transition-state theory on r2SCAN+rVV10 run on a-SiOCN containing 11 at.% H (Si40O40N18C10H14 cell), one Kr atom, one amorphous cell, at its Si7N2O5 ring bottleneck, nearest atom 1.83 Å from the center in the gas-free matrix, minimum penetrant–matrix distance Kr–O 2.57 Å (remark: not checked against measurements; the glass is a bond-switching model; may hold only below about 10^4 Pa; uncertain by an order of magnitude or more; a real film may be far more permeable) finished: log10 of the permeability in mol/(m s Pa) (that cell's, dilute gas, 25 °C) = -73.1
RPBE + defect scattering theory run on NbSi2 (P6_222), nitrogen interstitial (N_i) (remark: not checked against measurements) finished: residual resistivity in the dilute limit (averaged over directions) = 49.2 μΩ cm per at.%
RPBE-D3//r2SCAN+rVV10 run on HI adsorbed on OH-terminated amorphous HfO2 (6.7 OH nm⁻²), intact molecule, surface coverage 0.84 nm^-2 (remark: not checked against measurements; one small patch, and a learned potential made the glass; at best metastable, as a reacted form is lower in r2SCAN+rVV10) finished: adsorption energy (negative if bound) = -0.49 eV
r²SCAN run on H_i in a-In-Ga-Zn-O (In:Ga:Zn = 1:1:2), q = -1, d(H–In) = 1.89 Å, 1.98 Å, d_min(H···O) = 2.49 Å (remark: a learned potential made the glass; this method's wavenumbers just missed their lab check) finished: highest harmonic wavenumber of H = 1300 cm-1, Bader charge of H = -0.44 e
RPBE//rev-vdW-DF2 run on cyclic adsorbate cyclo[C(CHCH)CHCHCHCH] on a Rh(111) slab (remark: the same calculation in rev-vdW-DF2 missed its lab check) finished: formation energy (against CH4(g) and H2(g)) = 8.30 eV
RPBE-D3//r2SCAN+rVV10 run on HCl adsorbed on OH-terminated amorphous InGaZnO4 (6.9 OH nm⁻²), coverage 0.86 per nm², reacted: split into Cl (on In) and H (on O), 1 Cl-H bond opened (remark: not checked against measurements; one small patch, and a learned potential made the glass; the surface is metastable, as it has a lower form; other products may be lower) finished: reactive adsorption energy from the gas (negative if exothermic) = -1.37 eV
G₀W₀@r2SCAN + r2SCAN+rVV10 relaxation energies run on In3AlAs4 (P-43m), nickel interstitial (Ni_i), atomically ordered alloy (remark: a lower state may be missing; spin-orbit coupling matters here, and is left out; less sure for a partly filled d or f shell; not converged with the cell's size; not checked against measurements) finished: transition level above valence band (+1/0) = 0.70 eV
LAK run on L21 Ni2VAl (remark: not checked against measurements; the lattice has imaginary phonons at 295 K in one or more functionals) finished: product ρλ of resistivity and mean free path (constant mean free path) = 11.1 ×10⁻¹⁶ Ω m²
PBE0-D3(BJ)//ωB97X-D3(BJ) run on gaseous ZrCl2(OEt)⁻, singlet, anion of: dichloro(ethoxo)zirconium finished: electronic energy of the triplet relative to the singlet = 0.09 eV
r2SCAN + Landauer transport run on the (113) twin boundary in MnP-type NiSi (remark: this method missed its lab check on pure metals' clean boundaries) finished: specific resistance = 2.15 fΩ m², mean electron reflection probability = 54.9 %, Landauer conductance per area = 0.2554 ×10¹⁵ S/m²
ωB97X-D3(BJ) run on gas-phase ligand exchange Ru(C2H5)Cp(CO)2 + SiH2Cl2 → RuCpCl(CO)2 + SiH2ClCH2CH3 finished: activation entropy at 298 K and 1 bar (from separated reactants, singlet path) = -177.5 J/(mol K), zero-point contribution to the activation enthalpy (from separated reactants, singlet path) = 0.8 kJ/mol
HSE06 on r2SCAN+rVV10 geometries run on Pca2_1 ZrO2 with 12.5 cat.% Y filling consecutive cation layers one by one along the a axis and compensating V_O on 3.12% of O sites, no applied stress, Zr28Y4O62 supercell, polarity inversion in 32 f.u. via the lowest-energy unconstrained route found (remark: not checked against measurements; the polar phase is strongly distorted) finished: switching barrier = 7.9 meV per formula unit